A (10-10) slab of Pb3SeTe2 in P-3m1 (3.9 Å film) was studied in PBE, where its valence band maximum below the vacuum level equals 4.1 eV.
Cl substituting for O (4-fold site) in Cu7NaO4 in C2/m (1 in 8) was studied in PBEsol (remark: doubtful: the moment doesn't fit the electron count, so bands are partly filled on this k-mesh), where its calculated largest spacing between adjacent energy levels near the Fermi level equals 0.414 eV and its calculated electronic gap between occupied and empty levels equals 0.000 eV.
As2BaCoNi in I-4m2 was studied in LDA, where its average DOS within approximately ±0.2 eV of the Fermi level equals 1.005 states/eV per atom, its spin polarization near the Fermi level equals -13.13 % and its maximum local spin moment equals 0.383 μB.
Within PET-MAD-S 1.6 (machine-learned potential), MoRu3 in P63/mmc is found to have a heat of formation of -0.1 eV per atom.